Simulation summary

## H/InP(110) with 1.4 H atoms nm⁻² adsorbed on the originally clean surface, 1.47 nm² cell
r2SCAN+rVV10 results
remark: this method missed its lab check on level shifts
E_VBM − E_vac for the upper half of the slab: -5.06 eV
conduction band edge of the slab's upper half on the absolute (vacuum) scale: -3.70 eV

## pseudomorphic V on bare WC(0001), ending in W, 3 monolayers
r2SCAN+rVV10 results
electronic work function (EWF): 3.71 eV
shortest distance between the first layer and substrate W atoms: 2.61 Å
average Bader charge of the first-layer atoms: 0.32 e
abs(μ_spin) per atom (Hirshfeld, top layer): 2.19 Bohr magnetons
d-band center (εd) of the topmost layer relative to EF: 0.70 eV

## an O vacancy with added S near the interface of amorphous Al2O3 on amorphous InGaZnO4, 5.1 Å into the amorphous Al2O3 from interface 1
DFT-r2SCAN results
remark: one site in one model; not checked against measurements
dissociation energy for release of a free S atom, defect charge q = +1 in both initial and final states: 3.26 eV
dissociation energy for release of a free S atom, defect charge q = 0 in both initial and final states: 5.27 eV

## gallium arsenide (F-43m), in hydrostatic tension
DFT-PBEsol results
mean stress σm in hydrostatic tension at 12% mean normal strain: 10.4 GPa
mean stress σm in hydrostatic tension at 14% mean normal strain: 10.6 GPa
mean stress σm in hydrostatic tension at 16% mean normal strain: 10.6 GPa
mean stress σm in hydrostatic tension at 18% mean normal strain: 10.4 GPa

## AlN(0001) with 75% of the surface Al atoms bearing NH2 and 25% bearing NH3, reaction N-H* + MoO2(acac)2 → N-MoO2(acac)* + Hacac (MoO2(acac)2 = bis(acetylacetonato)dioxomolybdenum), 1.00 nm² cell
rev-vdW-DF2//r2SCAN+rVV10 results
remark: r2SCAN+rVV10 missed its lab check on barriers; a higher saddle may lie on the way; an unconfirmed saddle; crowded by its periodic images; the polar slab has an unscreened field
activation barrier from the adsorbed state: 1.94 eV

## hexagonal La2O3 (P-3m1), interstitial Pd
DFT-r2SCAN results
remark: the spin is unsure; a lower state may be missing
number of singly occupied orbitals in the +4 charge state: 0.0
number of singly occupied orbitals in the +3 charge state: 1
number of singly occupied orbitals in the +2 charge state: 0.0
number of singly occupied orbitals in the +1 charge state: 1
number of singly occupied orbitals in the 0 charge state: 0.0
m_loc(Pd), q = +3, PAW-sphere projection: 0.47 Bohr magnetons

## Mo(PF3)6/HCOOH process for Mo, Mo(PF3)6(g) + 18 HCOOH(g) → Mo(s) + 18 CO2(g) + 6 PH3(g) + 18 HF(g)
r2SCAN+rVV10//rev-vdW-DF2 results
remark: this method missed its lab check, putting depositions too far uphill
reaction energy without zero-point or thermal corrections: 14.02 eV
reaction free energy at 200 °C with each gas at 1 bar: -3.19 eV
reaction free energy at 300 °C with each gas at 1 bar: -6.30 eV
reaction free energy at 400 °C with each gas at 1 bar: -9.42 eV

## Al(iPr-amd)Cl2 adsorbed on Al-terminated θ-CuAl2(001), iPr-amd: N,N'-diisopropylacetamidinate
optB88-vdW//rev-vdW-DF2 results
remark: the same calculation in rev-vdW-DF2 missed its lab check on binding energies
ΔG of adsorption at 200 °C and a pressure of 10 Pa, harmonic adsorbate model: 0.36 eV
ΔG of adsorption at 300 °C and a pressure of 10 Pa, harmonic adsorbate model: 0.72 eV
ΔG of adsorption at 400 °C and a pressure of 10 Pa, harmonic adsorbate model: 1.08 eV

## amorphous SiO2 with 4.1 OH per nm², bis(ethylbenzene)molybdenum adsorbed on a full inhibitor layer of bis(dimethylamino)dimethylsilane (bound by SiMe2(NMe2)2 + H* → SiC4H12N* + C2H7N; 2.1 per nm²), 1.45 nm² cell
optB88-vdW//r2SCAN+rVV10 results
remark: not checked against measurements; one patch of a glass that a learned potential made; the slab has a lower form
adsorption energy for molecular (undissociated) adsorption, negative if favourable: -1.06 eV

## NH* → H* + N* on Al/Rh-terminated RhAl(110)
harmonic transition-state theory on r2SCAN+rVV10//rev-vdW-DF2 results
remark: the same calculation in rev-vdW-DF2 missed its lab check on barriers
log10(k1/s⁻¹), forward step, T = 200 °C: -4.9
log10(k1/s⁻¹), forward step, T = 300 °C: -1.8
log10(k1/s⁻¹), forward step, T = 400 °C: 0.5
log10 of the reverse reaction rate per site in s⁻¹ at unit coverages and 300 °C: 2.5

## polar orthorhombic (Pca21) HfO2 with Al on 6.25% of the cation sites and compensating vacancies on 1.56% of the O sites, with the dopants filling adjacent cation planes in turn, normal to the polar phase's b axis, stress-free, Hf30Al2O63 cell, lowest unconstrained path found for polarization reversal in 32 formula units
HSE06 on r2SCAN+rVV10 geometries results
remark: not checked against measurements
energy barrier for polarization reversal: 18.3 meV per formula unit

## SiMe3(OEt) adsorbed on amorphous Al2O3 with 7.2 OH per nm², coverage 0.90 per nm², intact
RPBE-D3//r2SCAN+rVV10 results
remark: not checked against measurements; one small patch, and a learned potential made the glass; the surface is metastable, as it has a lower form
adsorption energy (negative if bound): -1.10 eV

## OSG (SiCOH) with two methyl groups per three Si atoms (modeled as Si27C18O45H54), reaction Si-CH3 + H2 → Si-H + CH4 of one molecule with one Si-CH3 bond, at one 1.84 Å bond picked for a low transition state, with the attacked Si bonded to 3 O and 1 C, and the leaving C to 3 H and 1 Si at angles of 110°, 111° and 112° to the bond
r2SCAN+rVV10 results
remark: the glass is a bond-switching model
zero-point correction ΔE_ZPE for the intact molecule adjacent to the bond before reaction (vs. isolated molecule and pristine glass): 0.04 eV
ZPE of products minus ZPE of reactants (free gas and empty glass as reactants, by-product removed to the gas phase): 0.18 eV

## glassy SiO_x at x = 1.75 (Si40O70 structural model), one Ar atom
transition-state theory on r2SCAN+rVV10 results
remark: not checked against measurements; the glass is a bond-switching model; may hold only below about 10^5 Pa; uncertain by an order of magnitude or more; a real film may be far more permeable
log10 permeability in mol/(m s Pa) at 25 °C (dilute-gas limit, median of 5 cells): -33.8

## boron-doped wurtzite AlN (4.17% of cation sites), (0001) film at +1% biaxial strain, one quasi-random Al46B2N48 cell, uniform polarization reversal through the layered hexagonal structure
DFT-PBEsol results
half the switched polarization along c: 131.1 μC/cm2

## amorphous Ga2O3, O atom (bonded to 3 Ga; 2.81 Å from the defect) (the higher in coupling of 2 such) at interstitial H (charge -1; as H on metal; nearest metals Ga at 1.6 Å, Ga at 2.2 Å, Ga at 2.5 Å, Ga at 2.6 Å and Ga at 3.2 Å)
DFT-r2SCAN results
remark: such values missed their lab check; a learned potential made the glass; usually not the lowest form at this charge; includes a lasting rearrangement of the glass
¹⁷O quadrupole coupling C_Q (eQV_zz/h): 6.07 MHz
quadrupolar asymmetry parameter ηQ: 0.52

## P_Ni in NiAl(110) (Al/Ni-terminated, site depth 4.2 Å)
rev-vdW-DF2 results
remark: this method missed its lab check on pure metals
substitution energy of P for Ni (P referenced to gas-phase PH3 minus 3/2 H2, Ni to ferromagnetic bulk Ni): 1.89 eV

## gaseous MnH(CO)2⁻, quartet, anion of: dicarbonylhydridomanganese
ωB97X-D3(BJ) results
Hirshfeld charge q(Mn): -0.09 e
Hirshfeld charge q(H): -0.26 e
Hirshfeld charge q(CO) of each carbonyl ligand: -0.33 e
Hirshfeld ρs(Mn): 3.70
Hirshfeld ρs(H): 0.01
net spin population on each carbon monoxide ligand by Hirshfeld partitioning: -0.36

## bare (0001)-oriented cobalt surface, surface Co atom (bonded to 9 Co, and to O of the adsorbate; 0.1 Å above the adsorbate-free surface's top heavy atom; one of 2 alike) beside intact adsorbed MeCHO, coverage 1.19 per nm²
PBEsol ΔSCF on r2SCAN+rVV10 geometries results
remark: its calibration, in a metal, may not carry over; about the mean of a spin-split line
Co 2p3/2 core-electron binding energy (CEBE) from EF on a scale anchored to one measured line: 778.19 eV

## HfO2 (monoclinic, (010) orientation) between TiN(001) electrode layers, O atom (bonded to 1 Ti at 1.79 Å and 1 Hf at 1.99 Å with an angle of 148°; bonded to the added Ti; 4.2 Å into the monoclinic HfO2(010) from the electrode's outer plane) at Ti on Hf's site (3.3 Å into the monoclinic HfO2(010) from the electrode's outer plane) in a stack
LAK ΔSCF on r2SCAN geometries results
remark: atoms' shifts narrowly missed their lab check; one small model of the interface; the stack has a lower, rebuilt form; includes a wider rearrangement of the stack; the shift's zero is unsure by a few tenths of an eV
ΔEB(O 1s) with respect to the mean EB 3 to 5.5 Å from the metal in monoclinic HfO2(010) without the defect: -0.41 eV

## pair of neutral Li and Mg atoms in vacuum, lowest electronic state found, spin-unrestricted
scalar-relativistic r2SCAN results
2M_S at R = 2 Å: 1
2M_S at R = 2.2 Å: 1
2M_S at R = 2.4 Å: 1
2M_S at R = 2.6 Å: 1

## single Bi adatom on a freestanding 1T-SnSe2 monolayer
DFT-HSE06 results
remark: a further charge may be stable
favored charge state with the Fermi energy at the gap centre: 1 e
upper limit of the stable charge-state range: 1 e
minimum stable defect charge q_min: 0.00 e

## Pd2Si (P-62m), O migration by the interstitial mechanism, in the slowest direction, within the (001) plane
PBEsol + harmonic transition-state theory on rescaled r2SCAN geometries and vibrations results
remark: not checked against measurements; one saddle of the network is mostly a move of host atoms, with an assumed prefactor; reaching this path from the most stable site may cost more
log10 of the diffusion coefficient in m²/s at 100 °C: -27.4
log10 of the diffusion coefficient in m²/s at 400 °C: -18.4
log10 of the diffusion coefficient in m²/s at 800 °C: -14.4
apparent activation energy of the diffusion coefficient at 400 °C: 1.47 eV
log10 of the diffusion pre-exponential factor D0 (m²/s) at 400 °C: -7.4

## near-interface Ga dangling bond with three N back-bonds at Al2O3/Al0.25Ga0.75N(0001), 0.9 Å into the Al0.25Ga0.75N from interface 1, the Ga face, (0001), of Al0.25Ga0.75N against Al2O3, total charge 0, reaction: Ga• + HF → Ga-F + H
DFT-r2SCAN results
remark: one path at one site in one model; the released atom ends up bonded, not free; not checked against measurements
Ea,rev: 0.62 eV